Simulation summary

crystal & system & method & remark & result \\
\hline
layered hexagonal (held flat) AlN with Zn on 16.7% of the cation sites and Hf on 16.7% of the cation sites & clamped to the wurtzite phase's (0001) plane at +2% biaxial strain, one quasi-random Al32Zn8Hf8N48 cell & DFT-PBEsol & the same calculation in HSE06 missed its lab check & calculated band gap (counting any defect levels) 0.78 eV \\
wurtzite ZnO doped with 16.7% Ca on the cation sites & zero stress, one Zn$_{40}$Ca$_{8}$O$_{48}$ SQS supercell, best unconstrained minimum-energy path found for switching 48 f.u. & HSE06 on r²SCAN+rVV10 geometries & - & calculated band gap (at the transition state) 3.03 eV \\
antipolar orthorhombic Pbca HfO$_{2}$ with a gadolinium cation fraction of 6.25% and a compensating oxygen-vacancy concentration of 1.56% of O sites & epitaxially strained to the (111) plane of the polar phase at -3% biaxial strain, in its own lowest-energy orientation, single Hf$_{30}$Gd$_{2}$O$_{63}$ SQS & HSE06 on r²SCAN+rVV10 geometries & not checked against measurements; 4f levels left out & calculated band gap (counting any defect levels) 5.58 eV \\
Ta/N co-doped SrZrO$_{3}$ perovskite (1 Ta replacing Zr and 1 N replacing O per 8 f.u.) & most favorable arrangement found, P1 symmetry, no external stress & DD-PBE0 on r²SCAN+rVV10 geometries & not checked against measurements & calculated band gap 4.69 eV \\
antipolar orthorhombic Pbca Hf$_{0.5}$Zr$_{0.5}$O$_{2}$ with a barium cation fraction of 3.12% and a compensating oxygen-vacancy concentration of 1.56% of O sites & epitaxially strained to the (001) plane of the polar phase at +2% biaxial strain, in its own lowest-energy orientation, single Zr$_{16}$Hf$_{15}$BaO$_{63}$ SQS & DFT-PBEsol & not checked against measurements & calculated band gap (counting any defect levels) 3.84 eV \\
layered hexagonal (held flat) ZnO with Sn on 2.08% of the cation sites and compensating vacancies on 2.08% of the cation sites & stress-free, one quasi-random Zn46SnO48 cell & r²SCAN+rVV10 & the same calculation in HSE06 missed its lab check & calculated band gap (counting any defect levels) 1.42 eV \\
polar orthorhombic (Pca21) HfO2 with Be on 3.12% of the cation sites and compensating vacancies on 1.56% of the O sites & (001) film at -2% biaxial strain, one quasi-random Hf31BeO63 cell, uniform polarization reversal through the tetragonal structure & HSE06 on r²SCAN+rVV10 geometries & the tetragonal structure is distorted & calculated band gap (at the transition state) 5.99 eV \\
Hf-substituted Ruddlesden-Popper Sr$_{5}$Ti$_{4}$O$_{13}$ (1 Hf on Ti sites per 2 f.u.) & fully relaxed, space group C2 & HSE06 on r²SCAN+rVV10 geometries & not checked against measurements & calculated band gap 3.38 eV \\
Zn/Hf co-substituted AlN in the layered hexagonal phase, kept flat, with cation-site fractions of 8.33% and 8.33%, respectively & wz (0001) in-plane lattice, ε$_{∥}$ = -3%, 1 SQS, Al$_{40}$Zn$_{4}$Hf$_{4}$N$_{48}$ & DFT-r2SCAN & the same calculation in HSE06 missed its lab check & calculated band gap (counting any defect levels) 2.74 eV \\
antipolar orthorhombic (Pbca) HfO2 with Si on 6.25% of the cation sites and Sn on 6.25% of the cation sites & stress-free, one quasi-random Hf28Si2Sn2O64 cell & DFT-PBEsol & not checked against measurements & calculated band gap (counting any defect levels) 3.58 eV \\
wurtzite GaN with 8.33% Ca and 4.17% Nb on the cation sublattice & zero stress, one Ga$_{42}$Ca$_{4}$Nb$_{2}$N$_{48}$ SQS supercell, best unconstrained minimum-energy path found for switching 48 f.u. & HSE06 on r²SCAN+rVV10 geometries & - & calculated band gap (at the transition state) 2.75 eV \\
ZB Al$_{0.75}$Sc$_{0.25}$N containing 2.08% zinc and 2.08% hafnium (cation basis) & zero stress, one Al$_{34}$Sc$_{12}$HfZnN$_{48}$ special quasirandom structure (SQS) & HSE06 on r²SCAN+rVV10 geometries & this method missed its lab check & calculated band gap (counting any defect levels) 3.54 eV \\
two-layer MgCl$_{2}$ with antiparallel alignment and atomic planes ordered AbC AcB from bottom to top & stacking notation starts at the bottom, capitals mark anions & HSE06 on r²SCAN+rVV10 geometries & not checked against measurements; the conduction edge is a shallow state that may depend on the vacuum's width & calculated band gap 7.35 eV \\
Hf$_{0.5}$Zr$_{0.5}$O$_{2}$:Be (Pca2₁, 3.12% cation-site substitution, 1.56% of O sites vacant for charge balance) & (111) layer biaxially strained by 0%, one Zr$_{16}$Hf$_{15}$BeO$_{63}$ quasirandom cell, no configurational averaging & r²SCAN+rVV10 & not checked against measurements & calculated band gap (counting any defect levels) 4.25 eV \\
(Sc, W) co-doped monoclinic HfO$_{2}$ (P21/c) with 6.25% Sc and 3.12% W on the cation sites & zero stress, one Hf$_{29}$Sc$_{2}$WO$_{64}$ special quasirandom structure (SQS) & HSE06 on r²SCAN+rVV10 geometries & not checked against measurements & calculated band gap (counting any defect levels) 3.80 eV \\
ZrO$_{2}$ (polar orthorhombic, No. 29) doped with Ta on 6.25% of cation sites and N on 3.12% of anion sites & zero stress, one Zr$_{30}$Ta$_{2}$O$_{62}$N$_{2}$ SQS supercell, best unconstrained minimum-energy path found for switching 32 f.u. & HSE06 on r²SCAN+rVV10 geometries & - & calculated band gap (at the transition state) 5.07 eV \\
an α-In2Se3-type monolayer of Al2Te3 & relaxed from a polar start, fourfold metal below and sixfold above & PBEsol with spin-orbit coupling & not checked against measurements & calculated band gap 0.77 eV \\
tetragonal (P42/nmc) ZrO2 with Sc on 12.5% of the cation sites and compensating vacancies on 3.12% of the O sites & clamped to the polar phase's (001) plane at -2% biaxial strain, in its own lowest orientation, one quasi-random Zr28Sc4O62 cell & HSE06 on r²SCAN+rVV10 geometries & not checked against measurements & calculated band gap (counting any defect levels) 5.56 eV \\
HfO$_{2}$:Ba (Pca2₁, 6.25% cation-site substitution, 3.12% of O sites vacant for charge balance) & (001) epitaxial film, +2% biaxial strain, alloy modeled by one Hf$_{30}$Ba$_{2}$O$_{62}$ SQS, polarization reversal of 32 formula units along the lowest path found without constraints & HSE06 on r²SCAN+rVV10 geometries & - & calculated band gap (at the transition state) 5.90 eV \\
tetragonal (P42/nmc) Hf0.5Zr0.5O2 with Eu on 12.5% of the cation sites and compensating vacancies on 3.12% of the O sites & stress-free, one quasi-random Hf14Zr14Eu4O62 cell & DFT-r2SCAN & not checked against measurements; the tetragonal cell is distorted, and is tetragonal only on average; nearer to cubic than to tetragonal; 4f levels left out & calculated band gap (counting any defect levels) 4.45 eV \\
wurtzite AlN with 8.33% Mg and 8.33% Zr on the cation sublattice & biaxially strained (-1%) (0001) film, single Al$_{40}$Mg$_{4}$Zr$_{4}$N$_{48}$ SQS, coherent polarization reversal through the layered hexagonal phase & HSE06 on r²SCAN+rVV10 geometries & - & calculated band gap (at the transition state) 2.75 eV \\
Ruddlesden-Popper-type Ca$_{4}$Ti$_{3}$O$_{10}$ & film orientation: (001), biaxial strain: 0%, SG: P21/c & HSE06 on r²SCAN+rVV10 geometries & not checked against measurements; the Ruddlesden-Popper cell can't hold tilts that may lower it & calculated band gap 4.00 eV \\
Ti-substituted Pca2₁ HfO$_{2}$, 6.25% of cation sites & uniform cation-plane-crossing switching path through Pbcm (oxygen crosses), (001) film, ε$_{biax}$ = +1%, one quasirandom Hf$_{30}$Ti$_{2}$O$_{64}$ cell & HSE06 on r²SCAN+rVV10 geometries & - & calculated band gap (at the transition state) 4.65 eV \\
monoclinic (P21/c) HfO2 with Gd on 6.25% of the cation sites and F on 3.12% of the anion sites & stress-free, one quasi-random Hf30Gd2O62F2 cell & HSE06 on r²SCAN+rVV10 geometries & not checked against measurements; 4f levels left out & calculated band gap (counting any defect levels) 5.78 eV \\